Formula	System	Method	Remark	Result
clean (110) surface of tungsten	reaction Hf(OiPr)4 → Hf(OiPr)3* + OiPr* (Hf(OiPr)4 = tetraisopropoxohafnium) at a full inhibitor layer of (dimethylamino)trimethylsilane (bound by SiMe3(NMe2) → SiC5H14N* + ½ H2; 2.0 per nm²), 1.48 nm² cell	rev-vdW-DF2//r²SCAN+rVV10	not checked against measurements; the inhibitors move aside, over an unknown barrier	transition-state energy (relative to the separated reactants) 2.43 eV; activation barrier (from the adsorbed state) 3.16 eV; shift of the transition-state energy by the inhibitor (inhibited less uninhibited surface, each at its best site) 5.33 eV
NH2/NH-terminated amorphous Si3N4 (4.3 NH2/nm², 4.3 NH/nm²)	reaction N-H* + Hf(NMe2)4 → N-Hf(NMe2)3* + HNMe2 (Hf(NMe2)4 = tetrakis(dimethylamido)hafnium) at a full inhibitor layer of acetylacetone (enol) (bound by Hacac + NH2* → C5H7O2* + NH3; 3.4 per nm²), less one molecule per cell,, 1.16 nm² cell	HSE06-D3(BJ)//r²SCAN+rVV10	not checked against measurements; its edge-sharing tetrahedra may be unusually reactive; one patch of a glass that a learned potential made; the slab has a lower form	transition-state energy (relative to the separated reactants) 1.36 eV; activation barrier (from the adsorbed state) 2.28 eV; shift of the transition-state energy by the inhibitor (inhibited less uninhibited surface, each at its best site) 2.29 eV; reaction energy (from the separated reactants to the adsorbed products) 0.90 eV; reaction energy (from the separated reactants to the separated products) 0.73 eV